Simulation summary

Formula	System	Method	Remark	Workfunction [eV]
TaSe2	sheet, +2% biaxial strain in its plane	DFT-PBE	-	5.5
SSe3SnTi	nanosheet	DFT-r2SCAN	doubtful	6.0
Nb2PdS6	nanosheet	DFT-PBE	-	5.6
GeS4Sb2	nanosheet, in the unit cell of GeSb2Se4	rev-vdW-DF2	doubtful	5.4
WTeO6	sheet	DFT-PBE	doubtful	8.9
AsClCuGa	nanosheet	RPBE	doubtful	4.5
NbSSe	nanosheet, biaxial strain ε∥ = +0.75%	DFT-PBE	doubtful	5.7
MoO6Se	nanosheet, in the unit cell of WMoO6	DFT-PBEsol	doubtful	8.6
MoReS2Se2	nanosheet	PBEsol+SOC	doubtful	4.7
Nb5S8	nanosheet	DFT-r2SCAN	-	6.1
ReSSe	nanosheet, in the unit cell of WSSe	DFT-PBEsol	-	4.3
Hf3Se8V	nanosheet, biaxial strain ε∥ = -1.6%	DFT-PBEsol	doubtful	5.2